Task: estimate the RPBE + harmonic transition-state theory on rescaled r2SCAN geometries and vibrations result for Bᵢ diffusion in iridium (Fm-3m) (in 1 bar B₂H₆ + 1 bar H₂, dilute limit assumed, compound phases excluded) (remark: the same calculation in r2SCAN missed its lab check on diffusivities; beyond the dilute limit, so only a formal value).
Answer: log10 permeability in atoms/(m·s) at 400 °C 5.6 and log10 permeability in atoms/(m·s) at 800 °C 14.0

Q: What does RPBE + harmonic transition-state theory give for Nᵢ diffusion in nickel (Fm-3m) (ferromagnetic phase, in N₂ at P = 1 bar, infinite-dilution behavior and no compound precipitation assumed) (remark: this method missed its lab check on diffusivities)?
A: The log10 permeability in atoms/(m·s) at 100 °C is -13.9, the log10 permeability in atoms/(m·s) at 400 °C is 0.4 and the log10 permeability in atoms/(m·s) at 800 °C is 7.1.

Q: What does r2SCAN+rVV10 + harmonic transition-state theory on rescaled r2SCAN geometries and vibrations give for O migration by the interstitial mechanism in RhAl (Pm-3m) (under 1 bar each of H2O and H2, as if the solution stayed dilute and no compound formed) (remark: not checked against measurements)?
A: The log10 permeability in atoms/(m·s) at 100 °C is -18.8, the log10 permeability in atoms/(m·s) at 400 °C is -1.2 and the log10 permeability in atoms/(m·s) at 800 °C is 7.1.

Q: What does r2SCAN + harmonic transition-state theory give for Fᵢ diffusion in trinickel aluminide (Pm-3m) (F₂ atmosphere at 1 bar, treated as a dilute solid solution with no compound precipitation) (remark: not checked against measurements; run without spin, though r2SCAN would give the crystal moments)?
A: The log10 permeability in atoms/(m·s) at 100 °C is 1.0, the log10 permeability in atoms/(m·s) at 400 °C is 8.7 and the log10 permeability in atoms/(m·s) at 800 °C is 12.2.

Q: What does RPBE + harmonic transition-state theory on rescaled r2SCAN geometries and vibrations give for Fᵢ diffusion in purple plague (Fm-3m) (F₂ atmosphere at 1 bar, treated as a dilute solid solution with no compound precipitation) (remark: not checked against measurements; the barrier differs much at the rougher settings that chose the path; in at least one functional the barrier is too small to resolve; beyond the dilute limit, so only a formal value)?
A: The log10 permeability in atoms/(m·s) at 100 °C is 38.4, the log10 permeability in atoms/(m·s) at 400 °C is 29.6 and the log10 permeability in atoms/(m·s) at 800 °C is 25.6.

Task: estimate the RPBE + harmonic transition-state theory on rescaled r2SCAN geometries and vibrations result for Hᵢ diffusion in tantalum nitride (P-62m) (fastest diffusion direction [001], 1 bar H₂, dilute limit assumed, tunneling and compound formation neglected) (remark: not checked against measurements).
Answer: log10 permeability in atoms/(m·s) at 100 °C -25.3, log10 permeability in atoms/(m·s) at 400 °C -5.4 and log10 permeability in atoms/(m·s) at 800 °C 3.8

Q: What does r2SCAN+rVV10 + harmonic transition-state theory on rescaled r2SCAN geometries and vibrations give for Heᵢ diffusion in copper (Fm-3m) (He partial pressure 1 bar, ideal dilute solution model, compounds not considered) (remark: not checked against measurements; rough, as the barrier is comparable to kT)?
A: The log10 permeability in atoms/(m·s) at 100 °C is -42.6, the log10 permeability in atoms/(m·s) at 400 °C is -16.2 and the log10 permeability in atoms/(m·s) at 800 °C is -3.9.

Task: estimate the RPBE + harmonic transition-state theory on rescaled r2SCAN geometries and vibrations result for Oᵢ diffusion in tantalum (Im-3m) (in 1 bar H₂O + 1 bar H₂, dilute limit assumed, compound phases excluded) (remark: the same calculation in r2SCAN missed its lab check on diffusivities; beyond the dilute limit, so only a formal value).
Answer: log10 permeability in atoms/(m·s) at 100 °C 23.1, log10 permeability in atoms/(m·s) at 400 °C 21.9 and log10 permeability in atoms/(m·s) at 800 °C 21.5

Task: estimate the r2SCAN+rVV10 + harmonic transition-state theory on rescaled r2SCAN geometries and vibrations result for Cᵢ diffusion in Ni₂Al₃ (P-3m1) (along the fastest axis, parallel to the (001) plane, CH₄ and H₂ partial pressures of 1 bar each, dilute-solution approximation, compound formation neglected) (remark: not checked against measurements).
Answer: log10 permeability in atoms/(m·s) at 100 °C -29.6, log10 permeability in atoms/(m·s) at 400 °C -4.0 and log10 permeability in atoms/(m·s) at 800 °C 8.1

Task: estimate the RPBE + harmonic transition-state theory on rescaled r2SCAN geometries and vibrations result for Fᵢ diffusion in platinum (Fm-3m) (F₂ atmosphere at 1 bar, treated as a dilute solid solution with no compound precipitation) (remark: not checked against measurements; run without spin, though r2SCAN would give the crystal moments).
Answer: log10 permeability in atoms/(m·s) at 100 °C -25.7, log10 permeability in atoms/(m·s) at 400 °C -6.0 and log10 permeability in atoms/(m·s) at 800 °C 3.2

Task: estimate the PBEsol + harmonic transition-state theory on rescaled r2SCAN geometries and vibrations result for Pᵢ diffusion in ruthenium aluminide (Pm-3m) (in 1 bar PH₃ + 1 bar H₂, dilute limit assumed, compound phases excluded) (remark: not checked against measurements).
Answer: log10 permeability in atoms/(m·s) at 100 °C -17.0, log10 permeability in atoms/(m·s) at 400 °C 0.8 and log10 permeability in atoms/(m·s) at 800 °C 9.2

Q: What does RPBE + harmonic transition-state theory on rescaled r2SCAN geometries and vibrations give for Bᵢ diffusion in tungsten disilicide (I4/mmm) (along the [001] axis of most rapid transport, exposed to B₂H₆ and H₂ at 1 bar each, treated as a dilute solid solution with no compound precipitation) (remark: not checked against measurements)?
A: The log10 permeability in atoms/(m·s) at 100 °C is -30.1, the log10 permeability in atoms/(m·s) at 400 °C is -4.3 and the log10 permeability in atoms/(m·s) at 800 °C is 7.8.